{"compound": "Ag(111) (clean surface)", "system": "ordered monolayer of the amine C8H19N (R-NH2 → RNH2*, R = octyl), grafting density 5.56 molecules/nm², 2 per simulation cell", "method": "rev-vdW-DF2", "remark": "not every molecule is bonded to the surface", "number of tail bonds in the gauche conformation [per cell]": 0, "average number of bonds between adsorbate and surface, N_b [per molecule]": 0.5, "length of the bond between the molecule's nitrogen atom and the surface silver atom [Å]": 2.41}
{"compound": "Rh(111) (clean surface)", "system": "ordered monolayer of the alkyne C10H18 (R-C≡CH → RCC* + ½ H2, R = octyl), grafting density 5.36 molecules/nm², 1 per simulation cell", "method": "rev-vdW-DF2", "number of tail bonds in the gauche conformation [per cell]": 0, "average number of bonds between adsorbate and surface, N_b [per molecule]": 5, "average C–Rh bond length (molecule–surface) [Å]": 2.06}
{"compound": "uncoated ZrN(100) substrate", "system": "ordered monolayer of the thiol C8H18S (R-SH → RS* + ½ H2, R = octyl), grafting density 3.18 molecules/nm², 1 per simulation cell", "method": "rev-vdW-DF2", "number of tail bonds in the gauche conformation [per cell]": 0, "average number of bonds between adsorbate and surface, N_b [per molecule]": 2, "average S–Zr bond length (molecule–surface) [Å]": 2.75}
{"compound": "unpassivated (110) face of rutile-structured TiO2", "system": "ordered monolayer of the carboxylic acid C12H24O2 (R-COOH → RCOO* + H*, R = undecyl, H* on a surface anion), grafting density 3.49 molecules/nm², 2 per simulation cell", "method": "rev-vdW-DF2", "remark": "sensitive to the slab's thickness", "number of tail bonds in the gauche conformation [per cell]": 0, "average number of bonds between adsorbate and surface, N_b [per molecule]": 1.5, "average O–Ti bond length (molecule–surface) [Å]": 2.07}
{"compound": "bare Pt(111)", "system": "ordered monolayer of the phosphonic acid C10H6F17O3P (R-PO(OH)2 → RPO3* + H2, R = 1H,1H,2H,2H-perfluorodecyl), 2.5 molecules per nm², 1 per cell", "method": "rev-vdW-DF2", "number of tail bonds in the gauche conformation [per cell]": 0, "average number of bonds between adsorbate and surface, N_b [per molecule]": 3, "average O–Pt bond length (molecule–surface) [Å]": 2.08}
{"compound": "clean (001) surface of monoclinic WO3", "system": "ordered monolayer of the carboxylic acid C12H22O2 (R-COOH → RCOO* + H*, R = undec-10-enyl, H* on a surface anion), grafting density 3.69 molecules/nm², 2 per simulation cell", "method": "rev-vdW-DF2", "remark": "protons moved, so the layer isn't quite the equation's product", "number of tail bonds in the gauche conformation [per cell]": 0, "average number of bonds between adsorbate and surface, N_b [per molecule]": 1, "average O–W bond length (molecule–surface) [Å]": 2.26}
{"compound": "bare β-Ga2O3(010)", "system": "ordered monolayer of the sulfonic acid C8H18O3S (R-SO3H → RSO3* + H*, R = octyl, H* on a surface anion), grafting density 4.37 molecules/nm², 3 per simulation cell", "method": "rev-vdW-DF2", "number of tail bonds in the gauche conformation [per cell]": 0, "average number of bonds between adsorbate and surface, N_b [per molecule]": 1.33, "average O–Ga bond length (molecule–surface) [Å]": 1.97}
{"compound": "hydroxylated wurtzite ZnO(0001), with 5.6 bridging OH per nm²", "system": "ordered monolayer of the aminosilane C16H37NSi (O-H* + R-SiMe2(NMe2) → O-SiMe2R* + HNMe2, R = dodecyl), 2.77 molecules per nm², 1 per cell", "method": "rev-vdW-DF2", "remark": "the polar slab has an unscreened field", "number of tail bonds in the gauche conformation [per cell]": 0, "average number of bonds between adsorbate and surface, N_b [per molecule]": 1, "length of the bond between the molecule's silicon atom and the surface oxygen atom [Å]": 1.65}